Compound & Space group & System & Functional & Remark & Electron effective mass [m_e] \\
\hline
BaSrTiS4 & I4mm & - & TASK & doubtful & 0.23 \\
Rb2ZrClBr5 & I4mm & - & DFT (PBEsol) & doubtful & 1.36 \\
C13H10N4Te5 & C2 & +1.5% biaxial strain in the (010) plane, other dimensions held & r2SCAN+D3(BJ) & doubtful & 5.65 \\
Al7PAs6 & R3m & - & r2SCAN+rVV10 & - & 0.32 \\
HgZnO2 & R-3m & - & HSE06 hybrid DFT & - & 0.36 \\
Ca2NbBiO6 & R3 & - & r2SCAN meta-GGA & - & 1.60 \\
2H-MoTe2 & P6_3/mmc & under biaxial strain of +1.5% in the (11-20) plane, other dimensions fixed & DFT-LDA & doubtful & 0.47 \\
SbAlO3 & Cm & on the lattice of SbGaO3 & OFR2 & - & 0.44 \\
CsTaAs2O8 & C2/m & +1% biaxial strain in the (010) plane & HSE06 hybrid DFT & - & 1.07 \\
CaIn2SiO6 & Cc & under 2 GPa & r2SCAN meta-GGA & - & 0.37 \\
CH4 & I-43m & under 1 GPa & r2SCAN meta-GGA & - & 0.61 \\
C8H12 & C2/c & under 4 GPa & HSE06+D3(BJ) & - & 1.05 \\